Calculations on a defect pair of magnesium at the indium position and molybdenum at the indium position (Mg_In–Mo_In) in bixbyite In2O3 in Ia-3 (charge +1, spin 1/2, on the In site with 6 O at a mean 2.18 Å and the In site with 6 O at a mean 2.19 Å, about C1 symmetry, nucleus: In with 6 O at 2.12 to 2.29 Å, 3.34 Å from the atom with the most spin) with PBEsol on HSE06 geometries (remark: the sign means little, as η is near 1) yield a ¹¹⁵In nuclear quadrupole coupling constant of -114 MHz.